First-principles data

LDA against the same mixture gives Ti2NiB3 in No. 63 (compare: mixture) an energy above the competing phase assemblage in the local-density approximation of 30 meV/atom. LDA against the same mixture relaxed again gives Co7Al in No. 229 (compare: mixture) an energy above the competing phase assemblage in the local-density approximation of 139 meV/atom. LDA against the same mixture relaxed again predicts that NbCoB in P-62m (compare: mixture) has an energy above the competing phase assemblage in the local-density approximation of -66 meV/atom. LDA against the same mixture relaxed again predicts that Ag3GaI4 in No. 8 (compare: mixture) has an energy above the competing phase assemblage in the local-density approximation of 118 meV/atom. LDA against the same mixture relaxed again predicts that MnCu2 in Pbcm (compare: mixture) has an energy above the competing phase assemblage in the local-density approximation of -35 meV/atom. LDA against the same mixture relaxed again gives NiZn3 in Pm-3m (compare: mixture) an energy above the competing phase assemblage in the local-density approximation of 38 meV/atom. LDA against the same mixture relaxed again gives Ba2CaRuSb3 in No. 1 (compare: mixture) an energy above the competing phase assemblage in the local-density approximation of 73 meV/atom. LDA against the same mixture relaxed again predicts that CoPd3Ge2 in No. 189 (compare: mixture) has an energy above the competing phase assemblage in the local-density approximation of 54 meV/atom. LDA against the same mixture relaxed again gives Tl2RaGeTe4 in No. 114 (compare: mixture) an energy above the competing phase assemblage in the local-density approximation of -3 meV/atom. LDA against the same mixture relaxed again predicts that ScCr2Zn in No. 129 (compare: mixture) has an energy above the competing phase assemblage in the local-density approximation of 152 meV/atom.